Computed values

- AlC$_2$PV$_4$ (space group No. 187): DFT-PBEsol atomic volume 11.2 Å³ per atom
- Ga$_2$N$_8$Sn$_3$Zn$_3$ (space group No. 81): PET-MAD-S 1.6+D3(BJ) (machine-learned potential) formation energy from the elements -0.27 eV per atom
- CrPd$_5$Te (space group No. 123), I$_{\mathrm{Te}}$ defect, 1 in 4: PBEsol+DMFT (remark: not the ground state) largest persistent d-electron local moment in the paramagnet 4.532 μ_B, largest instantaneous d-shell moment m$_{inst}$ 4.591 μ_B
- Hg$_4$SSe$_2$Te (space group No. 121), neutral Se$_{\mathrm{S}}$ defect, 32-atom cell: sX-LDA calculated energy separation between the highest filled and lowest empty states 0.000 eV
- Ca3W2N6 (space group I4/mmm), (101) surface, 7.6 Å film: r2SCAN+SOC (remark: doubtful: it includes the strain energy of another functional's geometry) specific surface energy 1.05 J/m2
- monoclinic tin(II) fluoride, neutral H$_{\mathrm{i}}$ defect, 48-atom cell: DD-RSH-CAM calculated largest gap near E$_F$ 2.483 eV, calculated energy separation between the highest filled and lowest empty states 2.217 eV, net magnetic moment of the simulation cell (spin only) 1 μ_B, maximum local spin moment 0.118 μ_B
- As$_2$CsNaPt(100) (space group No. 63), 13.6 Å film: HISS calculated smallest direct gap 1.465 eV
- VPd6Sb (space group P4/mmm), neutral Pd vacancy (next to 8 Pd and 4 Sb), 32-atom cell, from the pure elements: DFT-PBEsol defect formation energy 0.95 eV